r2SCAN+D3(BJ) run on As2Se3 (space group C2/m, monoclinic), two-dimensional structure, 1 layer finished: cleavage energy = 0.40 J/m2
SevenNet-l3i5+D3(BJ) (machine-learned potential) run on beta-MgCl2 (space group P-3m1, trigonal), two-dimensional structure, 1 layer finished: cleavage energy = 0.20 J/m2